GGA-PBEsol run on BiSb5Se9, sheet, +2.4% uniaxial strain in its plane, at right angles to a shortest lattice vector finished: conduction-band effective mass = 0.11 m₀
rVV10 run on CrMn₂GaN in P4/mmm, #123, -3% equibiaxial strain in (001) finished: net magnetization = 0.39 Bohr magnetons per atom
MACE-MPA-0 (machine-learned potential) run on PtSTe in Cm, #8 (remark: doubtful: it includes the strain energy of another functional's geometry) finished: energy relative to the P21/m ordering = 16.25 meV/atom
HSEsol run on ordered SnS₁.₂₅Se₀.₇₅, 2D sheet, -0.5% in-plane uniaxial strain perpendicular to the shortest lattice vector finished: theoretical electronic band gap = 1.71 eV
LDA run on ScHS₂ in Cmc2₁, #36, +1% equibiaxial strain in (010) finished: theoretical electronic band gap = 1.01 eV
GGA-PBE run on Ga₃As₂P in I4̄m2, #119 finished: elastic Debye temperature θD = 354.3 K
r²SCAN run on Pb₂FeNbO₆ in Fm3̄m, #225, at a pressure of 5 GPa finished: net magnetization = 0.50 Bohr magnetons per atom
PBE+rVV10L run on NaYIr5Ag5 in Cmm2, at 3 GPa finished: average DOS within approximately ±0.4 eV of the Fermi level = 0.626 states/eV per atom